Calculated properties

Compound, Symmetry, Theory, Result
TiNb5Mn6, "Immm, #71", DFT (r2SCAN), enthalpy of formation -0.02 eV atom⁻¹
CuInTiSe2S, "Cmcm, #63", DFT (r2SCAN), real relative permittivity (n² − k²) at 633 nm 2.7; imaginary relative permittivity (2nk) at 633 nm 15
FeTiTe3, "P2_1/m, #11", r2SCAN+rVV10, second-order elastic constant C11 35.5 GPa; second-order elastic constant C12 11.6 GPa; second-order elastic constant C13 17.2 GPa; second-order elastic constant C22 61.7 GPa; second-order elastic constant C23 11.2 GPa; second-order elastic constant C33 54.0 GPa
Cs2HgTeBr6, "Fm-3m, #225", r2SCAN+rVV10, ωp 0.74 eV; root-mean-square Fermi velocity 4.88 ×10⁵ m/s; λ × ρ0 558 ×10⁻¹⁶ Ω m²